Simulation summary

| formula | case | functional | remark | result |
|---|---|---|---|---|
| stepped Si(001)-(2×1) (rebonded SB steps, otherwise clean) | reaction H* + H* → H2(g) (recombinative desorption) at the two atoms of the upper terrace's last dimer (Si-H and Si-H), in-plane supercell area 4.73 nm² | transition-state theory on rev-vdW-DF2//r2SCAN+rVV10 | r2SCAN+rVV10 missed its lab check on barriers; the steps were kept buckled, though a level form with spins is lower in some methods | log10 of the rate constant in s⁻¹ at 400 °C -2.9; log10 of the rate constant in s⁻¹ at 600 °C 0.9; log10 of the rate constant in s⁻¹ at 800 °C 3.3; log10 of the rate constant in s⁻¹ at 1000 °C 4.9 |
| SiO2(101) surface (α-cristobalite) bearing 4.9 OH/nm² as single silanols | reaction La-O-H* + Hf(NMe2)4 → La-O-Hf(NMe2)3* + HNMe2 (next cycle's ligand exchange; following O-H* + LaCp3 → O-La(C5H5)2* + CpH and then O-La(C5H5)2* + H2O → O-La(C5H5)(OH)* + CpH and then O-La(C5H5)(OH)* + H2O → O-La(OH)2* + CpH; the grafted La is bonded to two O and two OH of the surface), in-plane supercell area 1.63 nm² | transition-state theory on rev-vdW-DF2//r2SCAN+rVV10 | r2SCAN+rVV10 missed its lab check on barriers; a barrierless path may exist; a lower path may exist; other bonds change too | log10 of the surface reaction rate constant in s⁻¹, starting from the adsorbed state, at 100 °C 3.7; log10 of the surface reaction rate constant in s⁻¹, starting from the adsorbed state, at 200 °C 5.6; log10 of the surface reaction rate constant in s⁻¹, starting from the adsorbed state, at 300 °C 6.8; log10 of the surface reaction rate constant in s⁻¹, starting from the adsorbed state, at 400 °C 7.7 |
| otherwise H-terminated Si(001)-(2×1) | reaction SiH3Cl(g) → SiH3* + Cl* (dissociative adsorption) at neighbouring atoms of two dimers in one row (bare Ge and bare Ge), in-plane supercell area 2.36 nm² | transition-state theory on r2SCAN+rVV10 | this method missed its lab check on barriers | log10 of the surface reaction rate constant in s⁻¹, starting from the adsorbed state, at 800 °C 11.3; log10 of the surface reaction rate constant in s⁻¹, starting from the adsorbed state, at 1000 °C 11.4 |